Calculated properties

[DD-RSH-CAM with spin-orbit coupling] monoclinic Cu2SiS3: theoretical excess of the least direct gap over the band gap by DD-RSH-CAM = 0.00 eV
[DD-RSH-CAM with spin-orbit coupling] Cu2SiSe3 [Cc]: theoretical excess of the least direct gap over the band gap by DD-RSH-CAM = 0.00 eV